DFT results

| crystal | theory | valence offset (film less substrate) [eV] | conduction offset (film less substrate) [eV] |
|---|---|---|---|
| SnO<sub>2</sub>(101)/Mg<sub>2</sub>PN<sub>3</sub>(100) | r2SCAN+rVV10 with HSE06 band edges | -1.11 | -3.41 |